Task: estimate the GGA-PBEsol result for Cu at the Σ3 (111)[1-10] symmetric tilt grain boundary in fcc Ir (one solute atom per 0.77 nm²) (remark: the same calculation in r2SCAN missed its lab check).
Answer: segregation energy at the most stable site, relative to a substitutional site in bulk Ir (negative = favorable segregation) -0.22 eV